Computed values

[hybrid DFT (HSE06)] rutile SnO2 (space group No. 136), antimony-vacancy pair (Sb_Sn–Vac_Sn), charge -2, spin 1/2, about C1 symmetry, nucleus: Sb with 6 O at 1.88 to 2.07 Å, part of the defect, 5.11 Å from the atom with the most spin (remark: not fully relaxed; the sign means little, as η is near 1): CQ(¹²¹Sb) = -137 MHz, EFG asymmetry parameter η = 0.92
[r²SCAN on HSE06 geometries] diamond cubic Si (space group No. 227), gold-antimony pair (Au_Si–Sb_Si), charge -1, spin 1/2, about Cs symmetry, nucleus: Sb with 3 Si at 2.53 Å and 1 Au at 2.64 Å, part of the defect, 2.64 Å from the atom with the most spin: CQ(¹²¹Sb) = 261 MHz, site spin magnetisation (Voronoi-cell integration) = 0.004 electrons